At the r2SCAN+rVV10 level, an F atom (bonded to S, and to Al of the surface) of intact adsorbed SF6 on clean α-Al<sub>2</sub>O<sub>3</sub>(0001) (adsorbate coverage of 0.73 per nm²) shows a F–S bond length of 1.67 Å, a F–Al(surf) bond length of 2.03 Å and a height z (z = 0 at the top heavy atom of the adsorbate-free surface) of 2.2 Å. According to r2SCAN+rVV10, an F atom (bonded to S; one of 5 alike) of intact adsorbed SF6 on bare AlN (10-10) substrate (adsorbate coverage of 1.08 per nm²) (remark: at best metastable, as a reacted form is lower) has a F–S bond length of 1.57 Å and a height z (z = 0 at the top heavy atom of the adsorbate-free surface) of 2.4 Å.